Computed values

- Ca2Au4AgSn3 (space group P-4m2), on the lattice of Sr2Au4AgSn3: PBEsol+U density of states within about 0.2 eV of the Fermi energy 0.365 states/eV per atom
- TiTeSe$_2$ (space group Pm, #6), uniaxial [100] strain of +3.6%: rev-vdW-DF2 (remark: doubtful: the average over energy may be far from the value at the Fermi level itself, and can even change the other way) density of states within about 0.2 eV of the Fermi energy 0.229 states/eV per atom
- scandium zinc carbide Sc$_3$ZnC (space group Cmcm, #63), keeping the Sc$_3$ZnO lattice: hybrid DFT (HSE06) density of states within about 0.2 eV of the Fermi energy 0.774 states/eV per atom
- Fe$_4$Co$_3$Mn intermetallic (space group Pmmm, #47), keeping the Fe$_4$Pt$_3$Mn lattice: DFT (r2SCAN) density of states within about 0.2 eV of the Fermi energy 0.940 states/eV per atom, spin polarization P close to the Fermi level -71.32 %, maximum local spin moment 3.873 Bohr magnetons
- zirconium palladium selenide Zr$_6$PdSe$_2$ (space group P-62m, #189): vdW-DF3-opt2 density of states within about 0.2 eV of the Fermi energy 0.596 states/eV per atom
- CuNi5Zn2 (space group I4/mmm): r²SCAN+rVV10 density of states within about 0.2 eV of the Fermi energy 0.771 states/eV per atom, spin polarization P close to the Fermi level -57.10 %, maximum local spin moment 0.518 Bohr magnetons
- magnesium titanium nitride MgTi$_2$N (space group C2/m, #12): MS0 density of states within about 0.2 eV of the Fermi energy 0.762 states/eV per atom, mean carrier speed at the Fermi energy 2.434 10⁵ m/s
- La$_2$Ni$_4$Sb$_2$CN (space group C2/m, #12), uniaxially strained by +1.5% along [010], zero transverse strain: r²SCAN+SOC density of states within about 0.2 eV of the Fermi energy 0.685 states/eV per atom
- TiPt$_2$SSe$_5$ (space group P3m1, #156), (0001) biaxial strain, ε = +2%: HSE06+D3(BJ) density of states within about 0.2 eV of the Fermi energy 0.083 states/eV per atom
- Ag2CuAsTe4 (space group I-4): EV93 density of states within about 0.2 eV of the Fermi energy 0.227 states/eV per atom
- barium lanthanum manganese oxide BaLaMnO$_4$ (space group I4mm, #107): optB88-vdW density of states within about 0.2 eV of the Fermi energy 0.163 states/eV per atom, spin polarization P close to the Fermi level 76.22 %, maximum local spin moment 3.595 Bohr magnetons
- MoCo$_7$ intermetallic (space group P-6m2, #187): WC density of states within about 0.2 eV of the Fermi energy 0.918 states/eV per atom, spin polarization P close to the Fermi level -27.85 %, maximum local spin moment 1.584 Bohr magnetons